Calculated properties

Q: What does DFT (PBEsol) give for YTaAs (I4/mmm) (ε_biax = +1.5% in the (001) plane)?
A: The mean density of states in a window of roughly ±0.2 eV centred on EF is 0.629 states/eV per atom, the strain energy is 7.383 meV per atom and the average in-plane stress (σxx + σyy)/2 (tensile > 0) is 3.858 GPa.